lutetium orthotantalate in P2/c, no. 13, substitutional Ir impurity at the Ta site, 1 in every 4 substituted by r2SCAN (remark: doubtful: it includes the strain energy of another functional's geometry) => ΔE_sub 9.37 eV
KLiNb2O6 in C2, no. 5, substitutional Zr impurity at the Nb site (site 1 of 2), 1 in every 6 substituted by PET-OMat-S+D3(BJ) (machine-learned potential) => ΔE_sub -0.45 eV
Hf3Ti3N4O6 in Amm2, no. 38, substitutional P impurity at the O site (next to 1 Hf and 2 Ti), 1 in every 18 substituted by LDA => ΔE_sub 6.58 eV
InGaSbAs in R3m, Sn substituting for In, 1 in 7 by PBEsol (remark: doubtful) => ΔE_sub 0.35 eV
H6AlO4Cl in C2/c, no. 15, substitutional Se impurity at the Cl site, 1 in every 4 substituted by PBEsol => ΔE_sub 3.26 eV
CuAlSiSe4 in C2, Ag substituting for Cu, 1 in 6 by PBE => ΔE_sub 0.27 eV
Co2AlSi2 in P-3m1, Fe substituting for Al, 1 in 6 by PET-OMat-S (machine-learned potential) => ΔE_sub 0.97 eV
Si4Ge3C in P-43m, no. 215, substitutional Al impurity at the Si site, 1 in every 16 substituted by AM05 (remark: doubtful: it includes the strain energy of another functional's geometry) => ΔE_sub 0.17 eV
MgZnW2O8 in P2, Cl substituting for O (site 2 of 4), 1 in 16 by PBEsol (remark: doubtful: it includes the strain energy of another functional's geometry) => ΔE_sub 3.93 eV
Al4As3Sb in Pmm2, no. 25, substitutional Bi impurity at the Sb site, 1 in every 4 substituted by PBE+D3(BJ) (remark: doubtful: it includes the strain energy of another functional's geometry) => ΔE_sub 0.59 eV
Ta3NbS7Se in P3m1, Cl substituting for Se, 1 in 4 by optB88-vdW (remark: doubtful: it includes the strain energy of another functional's geometry) => ΔE_sub -1.39 eV
GaAlN2 in P3m1, no. 156, substitutional C impurity at the N site (next to 3 Al and 1 Ga), 1 in every 18 substituted by PBEsol => ΔE_sub 4.75 eV